{"compound": "La2Pt4Ga3", "space_group": "Cmce", "method": "r2SCAN", "volume [Å³/atom]": 19.1}
{"compound": "Ca2SnMoO6", "space_group": "P21/c", "method": "r2SCAN", "volume [Å³/atom]": 12.2}
{"compound": "Ca₄Au₃Bi intermetallic", "space_group": "I4/mmm, tetragonal", "method": "r2SCAN", "volume [Å³/atom]": 25.3}
{"compound": "strontium silver fluoride Sr₂Ag₂F₇", "space_group": "C2/m, monoclinic", "method": "r2SCAN", "volume [Å³/atom]": 20.7}